Calculated properties

SnS in Pnma, (010) surface, 4.0 Å film
functional: DFT-PBEsol
specific surface energy: 0.34 J/m²

(0 0 1) ScAlO3 surface in C2/m, #12, 5.8 Å film
functional: DFT-PBEsol
remark: doubtful: it includes the strain energy of another functional's geometry
specific surface energy: 1.45 J/m²

PtNi3Al4 in P4/mmm, (110) surface, 4.1 Å film
functional: r2SCAN+rVV10
remark: doubtful: it includes the strain energy of another functional's geometry
specific surface energy: 1.89 J/m²

(0 0 1) Cd surface in Fm-3m, #225, 11.3 Å film
functional: SevenNet-0 (machine-learned potential)
specific surface energy: 0.38 J/m²
experiment: Cd (phase not stated): mean surface energy 0.67 J/m² (573 K)

CoGe in Pm-3m, (110) surface, 12.2 Å film
functional: MACE-MPA-0 (machine-learned potential)
specific surface energy: 0.52 J/m²

(0 1 0) ordered NbAs0.5P0.5 surface in Pc, #7, 9.6 Å film
functional: r2SCAN+D3(BJ)-ATM
specific surface energy: 2.23 J/m²

(11-20) w-BN surface in P63mc, #186, 10.2 Å film
functional: SCAN
remark: doubtful: it includes the strain energy of another functional's geometry
specific surface energy: 2.41 J/m²

PdF2 in Pa-3, (001) surface, 5.3 Å film
functional: DFT-PBE
remark: doubtful: it includes the strain energy of another functional's geometry
specific surface energy: 0.08 J/m²

(1 0 0) TiRuO4 surface in Cmmm, #65, 12.9 Å film
functional: DFT-PBEsol
specific surface energy: 1.06 J/m²

(11-20) ordered ZnSe0.2Te0.8 surface in R3m, #160, 8.5 Å film
functional: PET-MAD-S 1.6 (machine-learned potential)
specific surface energy: 0.34 J/m²

(0 0 1) FeTeS surface in P21/c, #14, 8.9 Å film
functional: DFT (LDA)
remark: doubtful: it includes the strain energy of another functional's geometry
specific surface energy: 0.74 J/m²

(1 0 0) Fe2GaN surface in P21, #4, 4.1 Å film
functional: DFT-PBEsol
specific surface energy: 1.41 J/m²

Zr2NiZnAl2 in C2/m, (010) surface, 3.8 Å film
functional: DFT-PBEsol
specific surface energy: 1.82 J/m²

(10-10) Zr2TaC3 surface in P-3m1, #164, 5.6 Å film
functional: DFT (LDA)
remark: doubtful: it includes the strain energy of another functional's geometry
specific surface energy: 3.64 J/m²

(0 1 0) PtPdGeSi surface in Pmc21, #26, 18.5 Å film
functional: DFT-PBE
specific surface energy: 1.62 J/m²

alpha-Ti in P63/mmc, (0001) surface, 4.6 Å film
functional: PET-OMat-S (machine-learned potential)
specific surface energy: 1.63 J/m²
experiment: Ti (P63/mmc): mean surface energy 1.7 J/m²